Calculations on LaCr2SiGeC in P4mm with r²SCAN (remark: doubtful: it includes the strain energy of another functional's geometry) yield a formation energy referenced to the P4/mmm phases of LaCr2Si2C and LaCr2Ge2C of 2.935 meV atom⁻¹. Calculations on La2Cr4SiGe3C2 in I4mm with HSE06 (remark: doubtful: it includes the strain energy of another functional's geometry) yield a formation energy referenced to the P4/mmm phases of LaCr2Si2C and LaCr2Ge2C of 3.031 meV atom⁻¹.